First-principles data

Formula & Symmetry & Case & Functional & Largest spin moment on one atom [μB] \\
\hline
MnBi2Te4 & - & sheet & rSCAN & 4.326 \\
As₂EuRh₂ & No. 139 & fixed EuFe₂As₂ cell & DFT (r2SCAN) & 6.432 \\